DFT results

[r2SCAN meta-GGA] melt-quenched amorphous InGaZnO₄ (quench rate 3 K/ps), In atom (bonded to 5 O; 3.51 Å from the defect) at interstitial H (charge -1; as a hydroxyl; nearest metals In at 2.5 Å, In at 2.5 Å, In at 2.7 Å, Zn at 2.8 Å and Zn at 2.8 Å) (remark: not checked against measurements; a learned potential made the glass; it may ionize in a larger cell; metals trap two of the electrons, and in HSE06 such forms are almost never as stable as charge +1; includes a lasting rearrangement of the glass; without the cell's charged background, about 0.2 eV higher per unit of positive charge; with the core hole its sign may differ): initial-state contribution to the In 1s binding energy shift from the average over In atoms in the defect-free film = 0.03 eV, change in the atom's initial-state In 1s binding energy on introducing the defect = 0.16 eV
[r2SCAN meta-GGA] Al in Fm3̄m, under [100] uniaxial compressive stress: true stress in compression at 0.8% strain = 0.81 GPa, true stress in compression at 2% strain = 2.10 GPa, true stress in compression at 4% strain = 4.30 GPa, true stress in compression at 6% strain = 6.19 GPa, true stress in compression at 8% strain = 7.68 GPa, true stress in compression at 10% strain = 9.09 GPa